Computed values

HSE06 on r2SCAN geometries run on amorphous InGaZnO4 with a low mass density of 5.24 g cm⁻³, O vacancy (charge +1; the missing O was bonded to 2 Ga and 1 Zn; nearest metals Ga at 1.8 Å, Ga at 1.8 Å, Zn at 2.2 Å, Ga at 3.2 Å and In at 3.4 Å) (remark: not checked against measurements; a learned potential made the glass; this form is never the stable one in HSE06) finished: standard deviation of the complete electron paramagnetic resonance line shape from hyperfine coupling to indium, gallium and hydrogen nuclei = 42.7 mT, standard deviation of the full EPR spectrum due to In, Ga and H hyperfine splittings excluding the largest-contributing nucleus = 25.8 mT, normalized participation ratio of the spin density (~170-atom cell) = 0.051
DFT-r2SCAN run on Ga2O3 with an amorphous structure, O vacancy (charge +1; the missing O was bonded to 3 Ga; nearest metals Ga at 1.7 Å, Ga at 2.0 Å, Ga at 2.8 Å, Ga at 3.1 Å and Ga at 3.4 Å) (remark: not checked against measurements; a learned potential made the glass; it may ionize in a larger cell; this form is never the stable one in HSE06) finished: standard deviation of the complete electron paramagnetic resonance line shape from hyperfine coupling to indium, gallium and hydrogen nuclei = 83.9 mT, standard deviation of the full EPR spectrum due to In, Ga and H hyperfine splittings excluding the largest-contributing nucleus = 50.3 mT, normalized participation ratio of the spin density (~180-atom cell) = 0.053
DFT-r2SCAN run on amorphous In-Ga-Zn oxide (In:Ga:Zn = 1:3:2), O vacancy holding one H (charge 0; as H on metal; the missing O was bonded to 2 Ga and 1 Zn; nearest metals Ga at 1.8 Å, Ga at 1.9 Å, Zn at 2.6 Å, Ga at 3.5 Å and Zn at 3.6 Å) (remark: not checked against measurements; a learned potential made the glass; this form is never the stable one in HSE06) finished: standard deviation of the complete electron paramagnetic resonance line shape from hyperfine coupling to indium, gallium and hydrogen nuclei = 49.4 mT, standard deviation of the full EPR spectrum due to In, Ga and H hyperfine splittings excluding the largest-contributing nucleus = 34.8 mT, normalized participation ratio of the spin density (~170-atom cell) = 0.050